Calculated properties

According to HSE, the F_i-H_i complex in monoclinic zirconia (charge +1, spin 1/2, about C1 symmetry, nucleus: Zr with 7 O at 2.07 to 2.24 Å, 2.19 Å from the atom with the most spin) (remark: the isotropic part is numerically unsure by about 3 MHz; the isotropic part lacks core polarization) has an isotropic hyperfine parameter a for zirconium-91 of 10.4 MHz. At the HSE level, a vacancy of Hf in HfZrO4 (space group Pc) (polar orthorhombic phase, Hf and Zr in alternate (001) planes, charge -3, spin 1/2, about C1 symmetry, nucleus: Zr with 7 O at 2.03 to 2.31 Å, 4.14 Å from the atom with the most spin) (remark: this charge is never the stable one; the isotropic part is numerically unsure by about 3 MHz; the isotropic part lacks core polarization) shows an isotropic hyperfine parameter a for zirconium-91 of -15.9 MHz.